Simulation summary

## an isolated pair of neutral Mn and Ir atoms, lowest electronic state found, classical scattering by the repulsive part of the potential, by centre-of-mass energy
scalar-relativistic CCSD(T) results
remark: not checked against measurements; less sure, as one determinant describes the pair poorly
σ_MT(E = 100 eV): 4.04 Å²

## two-atom system of uncharged Y and Sn in free space, lowest state found, classical two-body scattering using the repulsive portion of V(R), COM collision energy
scalar-relativistic ωB97M-V results
remark: not checked against measurements
σ_MT(E = 100 eV): 5.41 Å²
σ_MT(E = 300 eV): 3.33 Å²
σ_MT(E = 1000 eV): 1.85 Å²
σ_MT(E = 3000 eV): 0.981 Å²

## two-atom system of uncharged Li and F in free space, lowest state found, classical two-body scattering using the repulsive portion of V(R), COM collision energy
scalar-relativistic MP2 results
remark: not checked against measurements; less sure, as one determinant describes the pair poorly
σ_MT(E = 1000 eV): 0.135 Å²
σ_MT(E = 3000 eV): 0.0403 Å²

## two-atom system of uncharged Li and Ga in free space, lowest state found, classical two-body scattering using the repulsive portion of V(R), COM collision energy
scalar-relativistic ωB97M-V results
remark: not checked against measurements
σ_MT(E = 100 eV): 1.63 Å²
σ_MT(E = 300 eV): 0.824 Å²
σ_MT(E = 1000 eV): 0.325 Å²
σ_MT(E = 3000 eV): 0.124 Å²

## two-atom system of uncharged Cl and Os in free space, lowest state found, classical two-body scattering using the repulsive portion of V(R), COM collision energy
scalar-relativistic ωB97M-V results
remark: not checked against measurements
σ_MT(E = 100 eV): 4.05 Å²
σ_MT(E = 300 eV): 2.58 Å²
σ_MT(E = 1000 eV): 1.40 Å²
σ_MT(E = 3000 eV): 0.719 Å²

## two-atom system of uncharged Be and K in free space, lowest state found, classical two-body scattering using the repulsive portion of V(R), COM collision energy
scalar-relativistic MP2 results
remark: not checked against measurements
σ_MT(E = 100 eV): 2.01 Å²
σ_MT(E = 300 eV): 0.920 Å²
σ_MT(E = 1000 eV): 0.349 Å²
σ_MT(E = 3000 eV): 0.123 Å²

## an isolated pair of neutral He and Cl atoms, lowest electronic state found, classical scattering by the repulsive part of the potential, by centre-of-mass energy
scalar-relativistic CCSD(T) results
remark: not checked against measurements
σ_MT(E = 100 eV): 1.12 Å²
σ_MT(E = 300 eV): 0.536 Å²
σ_MT(E = 1000 eV): 0.178 Å²
σ_MT(E = 3000 eV): 0.0514 Å²

## an isolated pair of neutral Zn and Ga atoms, lowest electronic state found, classical scattering by the repulsive part of the potential, by centre-of-mass energy
scalar-relativistic r²SCAN results
remark: not checked against measurements
σ_MT(E = 100 eV): 3.62 Å²
σ_MT(E = 300 eV): 2.31 Å²
σ_MT(E = 1000 eV): 1.25 Å²
σ_MT(E = 3000 eV): 0.630 Å²

## two-atom system of uncharged Li and Te in free space, lowest state found, classical two-body scattering using the repulsive portion of V(R), COM collision energy
scalar-relativistic MP2 results
remark: not checked against measurements
σ_MT(E = 100 eV): 2.26 Å²
σ_MT(E = 300 eV): 1.20 Å²
σ_MT(E = 1000 eV): 0.501 Å²
σ_MT(E = 3000 eV): 0.200 Å²

## two-atom system of uncharged Cd and Te in free space, lowest state found, classical two-body scattering using the repulsive portion of V(R), COM collision energy
scalar-relativistic CCSD(T) results
remark: not checked against measurements; less sure, as one determinant describes the pair poorly
σ_MT(E = 300 eV): 3.59 Å²
σ_MT(E = 1000 eV): 2.05 Å²

## two-atom system of uncharged As and Ba in free space, lowest state found, classical two-body scattering using the repulsive portion of V(R), COM collision energy
scalar-relativistic r²SCAN results
remark: not checked against measurements
σ_MT(E = 100 eV): 5.28 Å²
σ_MT(E = 300 eV): 3.23 Å²
σ_MT(E = 1000 eV): 1.76 Å²
σ_MT(E = 3000 eV): 0.921 Å²

## an isolated pair of neutral I and Re atoms, lowest electronic state found, classical scattering by the repulsive part of the potential, by centre-of-mass energy
scalar-relativistic PBE0 results
remark: not checked against measurements
σ_MT(E = 100 eV): 5.84 Å²
σ_MT(E = 300 eV): 3.79 Å²
σ_MT(E = 1000 eV): 2.16 Å²
σ_MT(E = 3000 eV): 1.21 Å²

## two-atom system of uncharged B and Al in free space, lowest state found, classical two-body scattering using the repulsive portion of V(R), COM collision energy
scalar-relativistic CCSD(T) results
remark: not checked against measurements
σ_MT(E = 100 eV): 1.69 Å²
σ_MT(E = 300 eV): 0.810 Å²
σ_MT(E = 1000 eV): 0.319 Å²
σ_MT(E = 3000 eV): 0.105 Å²

## an isolated pair of neutral Te and Os atoms, lowest electronic state found, classical scattering by the repulsive part of the potential, by centre-of-mass energy
scalar-relativistic r²SCAN results
remark: not checked against measurements
σ_MT(E = 100 eV): 5.69 Å²
σ_MT(E = 300 eV): 3.75 Å²
σ_MT(E = 1000 eV): 2.16 Å²
σ_MT(E = 3000 eV): 1.22 Å²

## an isolated pair of neutral K and Ca atoms, lowest electronic state found, classical scattering by the repulsive part of the potential, by centre-of-mass energy
scalar-relativistic ωB97M-V results
remark: not checked against measurements
σ_MT(E = 100 eV): 3.78 Å²
σ_MT(E = 300 eV): 2.05 Å²
σ_MT(E = 1000 eV): 0.952 Å²
σ_MT(E = 3000 eV): 0.417 Å²

## two-atom system of uncharged Ba and Re in free space, lowest state found, classical two-body scattering using the repulsive portion of V(R), COM collision energy
scalar-relativistic r²SCAN results
remark: not checked against measurements
σ_MT(E = 100 eV): 5.65 Å²
σ_MT(E = 300 eV): 3.76 Å²
σ_MT(E = 1000 eV): 2.20 Å²
σ_MT(E = 3000 eV): 1.24 Å²

## two-atom system of uncharged H and La in free space, lowest state found, classical two-body scattering using the repulsive portion of V(R), COM collision energy
scalar-relativistic MP2 results
remark: not checked against measurements
σ_MT(E = 100 eV): 1.37 Å²
σ_MT(E = 300 eV): 0.621 Å²
σ_MT(E = 1000 eV): 0.224 Å²

## two-atom system of uncharged Zn and Hg in free space, lowest state found, classical two-body scattering using the repulsive portion of V(R), COM collision energy
scalar-relativistic CCSD(T) results
remark: not checked against measurements
σ_MT(E = 100 eV): 4.80 Å²
σ_MT(E = 300 eV): 3.08 Å²

## an isolated pair of neutral Cl and Mn atoms, lowest electronic state found, classical scattering by the repulsive part of the potential, by centre-of-mass energy
scalar-relativistic MP2 results
remark: not checked against measurements; less sure, as one determinant describes the pair poorly
σ_MT(E = 100 eV): 3.04 Å²
σ_MT(E = 300 eV): 1.81 Å²
σ_MT(E = 1000 eV): 0.922 Å²
σ_MT(E = 3000 eV): 0.428 Å²

## two-atom system of uncharged Cr and Cu in free space, lowest state found, classical two-body scattering using the repulsive portion of V(R), COM collision energy
scalar-relativistic MP2 results
remark: not checked against measurements; less sure, as one determinant describes the pair poorly
σ_MT(E = 100 eV): 3.23 Å²
σ_MT(E = 300 eV): 1.97 Å²
σ_MT(E = 1000 eV): 1.05 Å²
σ_MT(E = 3000 eV): 0.552 Å²

## two-atom system of uncharged Mg and La in free space, lowest state found, classical two-body scattering using the repulsive portion of V(R), COM collision energy
scalar-relativistic LDA results
remark: not checked against measurements
σ_MT(E = 100 eV): 4.25 Å²
σ_MT(E = 300 eV): 2.33 Å²
σ_MT(E = 1000 eV): 1.17 Å²
σ_MT(E = 3000 eV): 0.553 Å²

## two-atom system of uncharged Zn and La in free space, lowest state found, classical two-body scattering using the repulsive portion of V(R), COM collision energy
scalar-relativistic r²SCAN results
remark: not checked against measurements
σ_MT(E = 100 eV): 4.59 Å²
σ_MT(E = 300 eV): 2.87 Å²
σ_MT(E = 1000 eV): 1.62 Å²
σ_MT(E = 3000 eV): 0.862 Å²

## isolated neutral Si–Si diatomic system, lowest state found, classical two-body scattering using the repulsive portion of V(R), COM collision energy
scalar-relativistic ωB97M-V results
remark: not checked against measurements
σ_MT(E = 100 eV): 2.73 Å²
σ_MT(E = 300 eV): 1.46 Å²
σ_MT(E = 1000 eV): 0.677 Å²
σ_MT(E = 3000 eV): 0.268 Å²

## an isolated pair of neutral C and Zr atoms, lowest electronic state found, classical scattering by the repulsive part of the potential, by centre-of-mass energy
scalar-relativistic r²SCAN results
remark: not checked against measurements
σ_MT(E = 100 eV): 2.45 Å²
σ_MT(E = 300 eV): 1.45 Å²
σ_MT(E = 1000 eV): 0.668 Å²
σ_MT(E = 3000 eV): 0.289 Å²